trigonal Ti₂Co₄Al₃ (P-3m1, No. 164), neutral Co vacancy (14-fold site), 36-atom simulation cell, with respect to the elemental phases
functional: DFT (r2SCAN)
remark: doubtful: the cell's symmetry or starting geometry may have kept it from a lower structure
defect formation enthalpy ΔHf: 2.1 eV

orthorhombic Pt₃B (P222₁, No. 17), neutral interstitial H, 32-atom cell, Pt-rich growth conditions
functional: optB88-vdW
remark: doubtful: it includes the strain energy of another functional's geometry
defect formation enthalpy ΔHf: 0.3 eV

tetragonal Ba₂Au (I4/mmm, No. 139), neutral Au vacancy, 27-atom cell, Ba-rich growth conditions
functional: DFT (PBEsol)
defect formation enthalpy ΔHf: 0.2 eV

HfTiBr6 (P-31m), neutral H interstitial, 24-atom cell, from the pure elements
functional: DFT (r2SCAN)
remark: doubtful: it includes the strain energy of another functional's geometry
defect formation enthalpy ΔHf: 0.5 eV

rhombohedral Ti₃Mo₂Al₂C₃ (R3m, No. 160), neutral Al vacancy (next to 6 Al and 6 Ti), 40-atom simulation cell, with respect to the elemental phases
functional: DFT (r2SCAN)
defect formation enthalpy ΔHf: 3.2 eV

Sc2RhGa8 (P4/mmm), neutral Sc vacancy, 33-atom cell, from the pure elements
functional: DFT (PBEsol)
remark: doubtful: it relaxed to a cell whose proportions differ from the given one's by over 8%
defect formation enthalpy ΔHf: 2.5 eV

orthorhombic ordered Ga₀.₆Al₀.₄As₀.₆Sb₀.₄ (Imm2, No. 44), neutral As vacancy (next to 4 Al), 30-atom simulation cell, with respect to the elemental phases
functional: PET-OMat-S (machine-learned potential)
defect formation enthalpy ΔHf: 3.5 eV

tetragonal Ca₂PdZn₇ (P-4m2, No. 115), neutral interstitial B, 30-atom simulation cell, with respect to the elemental phases
functional: hybrid DFT (HSE06)
remark: doubtful: it includes the strain energy of another functional's geometry
defect formation enthalpy ΔHf: 1.7 eV

CdZn3S4 (Cm), neutral S vacancy (site 1 of 4), 32-atom cell, from the pure elements
functional: DFT (PBEsol)
defect formation enthalpy ΔHf: 3.2 eV

trigonal TiCo₂NiSi₅ (P3m1, No. 156), neutral Ni vacancy, 36-atom simulation cell, with respect to the elemental phases
functional: DFT (r2SCAN)
defect formation enthalpy ΔHf: 2.8 eV

orthorhombic OsGa₂ (Fddd, No. 70), neutral Ga-on-Os antisite defect, 36-atom cell, Ga-rich growth conditions
functional: AM05
remark: doubtful: it includes the strain energy of another functional's geometry
defect formation enthalpy ΔHf: 2.3 eV

La2ScPt4Ga3 (P-4m2), neutral Ga-on-Pt antisite (site 2 of 3), 30-atom cell, from the pure elements
functional: DFT (r2SCAN)
defect formation enthalpy ΔHf: 1.0 eV

orthorhombic ScRh₄Ga₃ (Pmmm, No. 47), neutral Sc-on-Rh antisite defect (next to 6 Ga, 6 Rh and 2 Sc), 32-atom simulation cell, with respect to the elemental phases
functional: hybrid DFT (HSE06)
remark: doubtful: it includes the strain energy of another functional's geometry
defect formation enthalpy ΔHf: 1.9 eV

monoclinic Pb₂Ti₄O₉F₂ (C2/m, No. 12), neutral Pb vacancy, 34-atom simulation cell, with respect to the elemental phases
functional: hybrid DFT (HSE06)
remark: doubtful: it includes the strain energy of another functional's geometry
defect formation enthalpy ΔHf: 5.0 eV

orthorhombic Sc₂ZrCoCu₂Al₃ (Amm2, No. 38), neutral Sc vacancy, 36-atom simulation cell, with respect to the elemental phases
functional: DFT (PBEsol)
defect formation enthalpy ΔHf: 3.5 eV

ScAlN2 (P4mm), neutral Al vacancy (site 1 of 3), 48-atom cell, from the pure elements
functional: r²SCAN+D3(BJ)-ATM
defect formation enthalpy ΔHf: 7.3 eV

rhombohedral SrRhZnIn (R3m, No. 160), neutral Rh-on-In antisite defect, 32-atom simulation cell, with respect to the elemental phases
functional: DFT (r2SCAN)
defect formation enthalpy ΔHf: 0.7 eV

tetragonal Hf₂RuZn (P4/mmm, No. 123), neutral Hf vacancy, 32-atom simulation cell, with respect to the elemental phases
functional: GAM
defect formation enthalpy ΔHf: 3.8 eV

cubic MgHfNi₄ (F-43m, No. 216), neutral Hf vacancy, 24-atom simulation cell, with respect to the elemental phases
functional: DFT (PBEsol)
defect formation enthalpy ΔHf: 3.1 eV

tetragonal MgLaPd₂Zn (I-4m2, No. 119), neutral Mg vacancy, 25-atom simulation cell, with respect to the elemental phases
functional: hybrid DFT (HSE06)
remark: doubtful: it includes the strain energy of another functional's geometry
defect formation enthalpy ΔHf: 1.5 eV

trigonal HfSnS₂Te₂ (P3m1, No. 156), neutral Te vacancy (site 2 of 4), 36-atom simulation cell, with respect to the elemental phases
functional: MS-B86bl
remark: doubtful: it includes the strain energy of another functional's geometry
defect formation enthalpy ΔHf: 2.5 eV

orthorhombic ordered In₀.₂Ga₀.₂Al₀.₆Sb (Imm2, No. 44), neutral In-on-Al antisite defect (site 3 of 3), 50-atom simulation cell, with respect to the elemental phases
functional: DFT (r2SCAN)
defect formation enthalpy ΔHf: 0.1 eV

wurtz-stannite Li₂CdGeS₄, neutral Li-on-Ge antisite defect, 32-atom simulation cell, with respect to the elemental phases
functional: DFT (LDA)
remark: doubtful: it includes the strain energy of another functional's geometry
defect formation enthalpy ΔHf: 2.8 eV

tetragonal Ta₂Pd₉Zn (P4/mmm, No. 123), neutral Ta vacancy, 24-atom simulation cell, with respect to the elemental phases
functional: DFT (PBEsol)
defect formation enthalpy ΔHf: 3.3 eV